Simulation summary

Q: What does CCSD(T) with measured sublimation enthalpies give for the net reaction WF6(gas) + 3 CH3CH(CH3)OH(gas) → W(solid) + 3 CH3C(CH3)O(gas) + 6 HF(gas)?
A: The 298 K reaction enthalpy is 3.61 eV.